Simulation summary

solid Li2(diglyme)(hfac)2(H2O), molecular solid, space group P-1, 2 f.u. per primitive cell, ordered approximation to the disordered crystal
functional: PBE0-D4//rev-vdW-DF2
remark: the same calculation in rev-vdW-DF2 missed its lab check on differences between like compounds
static energy of sublimation ΔE_sub, phonons and molecular vibrations excluded: 150.6 kJ/mol
latent heat of sublimation at 298 K, estimated by subtracting 2RT from the static energy: 145.6 kJ/mol
D4 London dispersion contribution to the sublimation energy (no vibrations): 119.2 kJ/mol